Simulation summary

orthorhombic YAgIn6 in Cmmm was studied in r²SCAN, where its mean Bader effective charge QB of Y equals 1.49 e, its mean Bader effective charge QB of Ag equals -0.40 e and its mean Bader effective charge QB of In equals -0.18 e.

rhombohedral RbRhSe2 in R-3m was studied in r²SCAN, where its nearest-neighbour Rh–Se distance equals 2.54 Å and its nearest-neighbour Rb–Se distance equals 3.36 Å.

rhombohedral Na3Sn2ClF6 in R-3c was studied in r²SCAN, where its me* (DOS) equals 3.0 m_0, its effective density of states in the conduction band at 300 K equals 1.3e+20 cm⁻³, its energy distance from the lowest conduction band to the next equals 0.00 eV, its valence-band hole effective mass equals 1.2 m_0, its effective hole mass for density of states calculations equals 5.1 m_0 and its effective density of states for holes at T = 300 K equals 2.9e+20 cm⁻³.

Within r²SCAN, tetragonal MgAg5Sb in P4/mmm is found to have a L* (CIELAB colour) of 89, an a* coordinate in CIELAB color space of 0.00, a CIELAB b* (+ yellow, − blue) of 5 and a C*ab of 5.

Within r²SCAN, La2IrIn in Cmcm is found to have a width of the photon-energy range with hyperbolic dispersion of 0.00 eV and a ⟨ε2^inter⟩ (800–2500 nm) of 34.

Within r2SCAN+rVV10, Tl2GeI2Cl2 in I4/mmm is found to have an abs(CQ) for Cl of 24.0 MHz and a highest zero-field quadrupole resonance frequency of the Cl nuclei of 12.0 MHz.

Within HSE, trigonal AgScS2 in P-3m1 is found to have a calculated direct band gap of 2.34 eV and a calculated fundamental gap including spin–orbit effects of 1.91 eV.

Within r²SCAN, tetragonal MoMnAl in I4mm is found to have a nearest-neighbour Mo–Mn distance of 2.61 Å and a nearest-neighbour Mn–Al distance of 2.67 Å.

Ca2PtO4 in Cmmm was studied in r²SCAN, where its incompressibility equals 106 GPa.

Within r²SCAN, monoclinic Pd8AsS2 in C2/m is found to have an electric field gradient Vzz at As of 5.05 ×10²¹ V/m², an EFG asymmetry (As) of 0.12, an abs(CQ) for As of 38.0 MHz, a highest zero-field quadrupole resonance frequency of the As nuclei of 19.0 MHz, an electric field gradient Vzz at S of -1.84 ×10²¹ V/m² and an EFG asymmetry (S) of 0.93.

Within r2SCAN+rVV10, rhombohedral PtTe in R-3m is found to have a second-order elastic constant C11 of 146 GPa, a second-order elastic constant C12 of 72.3 GPa, a second-order elastic constant C13 of 43.6 GPa, a second-order elastic constant C33 of 67.2 GPa, a second-order elastic constant C44 of 28.4 GPa and a second-order elastic constant C14 of 14.6 GPa.

orthorhombic dicesium pentasulfide in P2_12_12_1 was studied in r2SCAN+rVV10, where its formation enthalpy equals -0.78 eV/atom.

orthorhombic La6Mg5Al in Cmmm was studied in r²SCAN, where its electric field gradient Vzz at Al equals -0.26 ×10²¹ V/m², its EFG asymmetry (Al) equals 0.52, its abs(CQ) for Al equals 0.920 MHz and its highest zero-field quadrupole resonance frequency of the Al nuclei equals 0.263 MHz.

AcCrOSe2 in C2/m was studied in HSE, where its calculated electronic band gap equals 0.20 eV.

Within r²SCAN, hexagonal YPtP in P6_3/mmc is found to have a mean Bader effective charge QB of Y of 1.87 e, a mean Bader effective charge QB of Pt of -1.14 e and a mean Bader effective charge QB of P of -0.72 e.

monoclinic C9H14O5 in P2_1 was studied in r2SCAN+rVV10, where its E above hull equals 190 meV atom⁻¹, its cohesive energy (E_coh) equals 4.58 eV/atom and its ρ equals 1.45 g/cm³.

Within r2SCAN+rVV10, monoclinic NaTl3Pa2S6 in C2/m is found to have a mean Bader effective charge QB of Na of 0.86 e, a mean Bader effective charge QB of Tl of 0.60 e, a mean Bader effective charge QB of Pa of 2.19 e and a mean Bader effective charge QB of S of -1.17 e.

Within r2SCAN+rVV10, monoclinic GeIrTe4 in C2/m is found to have a ρλ along the worst axis of 30.2 ×10⁻¹⁶ Ω m².

Within r²SCAN, monoclinic IrPt5 in C2/m is found to have an ωp of 6.24 eV, a root-mean-square Fermi velocity of 3.86 ×10⁵ m/s, a resistivity–mean free path product (ρλ) of 5.60 ×10⁻¹⁶ Ω m², a lowest plasma frequency ωp of 5.20 eV, a maximum Drude plasma frequency of 7.06 eV and a product of resistivity and electron mean free path along the most favourable axis of 4.30 ×10⁻¹⁶ Ω m².

Within r2SCAN shifted to the HSE06 gap, Li2Sc2TiS6 in C2/m is found to have a long-wavelength refractive index of 2.69, an ε∞ of 7.24, a real part of the complex refractive index at 589 nm of 3.18, a long-wavelength birefringence of 0.315, an optical anisotropy Δn (589 nm) of 0.619 and a direct absorption onset at α = 1 μm⁻¹ of 2.25 eV.

Within r2SCAN+rVV10, Na3YPa2Te6 in C2/m is found to have a mean Bader basin volume V_Bader of Na of 9.9 Å³, a mean Bader basin volume V_Bader of Y of 16.8 Å³, a mean Bader basin volume V_Bader of Pa of 24.4 Å³ and a mean Bader basin volume V_Bader of Te of 46.6 Å³.

Within r2SCAN+rVV10, tetragonal Ca2Pd3Bi4 in I4/mmm is found to have a dip position in the reflection spectrum of 490 nm and a dip reflectivity R_dip of 38 %.

alumohydrocalcite (CaAl2(CO3)2(OH)4·4H2O) was studied in r2SCAN+rVV10, where its second-order elastic constant C24 equals 1.8 GPa, its second-order elastic constant C25 equals -1.1 GPa, its second-order elastic constant C26 equals 2.6 GPa, its second-order elastic constant C34 equals 1.9 GPa, its second-order elastic constant C35 equals -5.3 GPa and its second-order elastic constant C36 equals 3.7 GPa.

Within r2SCAN+rVV10, triclinic C12H10AgN5O3 in P-1 is found to have a CBM effective mass of 18.00 m_0.

Within r2SCAN+rVV10, Bi5O7F in C2/m is found to have a per-atom electron population of the occupied F(2p) states of 5.7 and an occupied F 2p band center relative to the valence band maximum of -2.37 eV.

Within r2SCAN+rVV10, tetragonal Ac2ONBr in I-4m2 is found to have a nearest-neighbour Ac–N distance of 2.44 Å, a nearest-neighbour Ac–O distance of 2.44 Å and a nearest-neighbour Ac–Br distance of 3.72 Å.

tetragonal cobalt sulphate in I-4 was studied in r2SCAN+U, where its mean Bader effective charge QB of Co equals 1.48 e, its mean Bader effective charge QB of S equals 4.10 e and its mean Bader effective charge QB of O equals -1.39 e.

beta-potassium chromate(VI) was studied in r²SCAN, where its mh* along b equals 4.1 m_0, its hole mass along the a-axis equals 7.5 m_0 and its mh* along c equals 8.2 m_0.

orthorhombic Ba2GaGe3 in Fmmm was studied in r²SCAN, where its formation enthalpy equals -0.58 eV/atom.

Mg2NiO3 in Immm was studied in r²SCAN, where its average nickel spin moment with its induced spin polarisation included equals 1.93 μB.

cubic Ra2CaReO6 in Fm-3m was studied in r²SCAN, where its small-sphere absorption in water over the 400–700 nm range equals 0.32 μm²/μm³ and its small-sphere absorption in water over the 700–1350 nm range equals 0.44 μm²/μm³.

hexagonal Ba2Pt12Ga7 in P-6 was studied in r²SCAN, where its mean Bader basin volume V_Bader of Ba equals 22.4 Å³, its mean Bader basin volume V_Bader of Pt equals 20.0 Å³ and its mean Bader basin volume V_Bader of Ga equals 11.8 Å³.